Computed values

| Crystal | System | Theory | Remark | Result |
|---|---|---|---|---|
| As vacancy in the interface region of Al2O3 on As-terminated In0.5Ga0.5As(001) | distance into In0.5Ga0.5As from interface 1 of 3.8 Å, interface 1 being the upper (001) face of In0.5Ga0.5As with As termination, against Al2O3, neighbours 2 Ga + 2 In | HISS | one site in one model; the defect moves or rebonds away from this site; includes a wider rearrangement of the stack; not converged with the cell's size; the same calculation in HSE06 missed its lab check | Et − Ev (-1/-3), In0.5Ga0.5As 0.62 eV |
| P-site vacancy with H added, near the interface of pseudomorphic In0.5Ga0.5As on InP(001) | 2.3 angstroms inside the InP from interface 1 | HSE06 | one site in one model; a metastable level; this method missed its lab check | Et − Ev (+1/0), In0.5Ga0.5As 0.02 eV |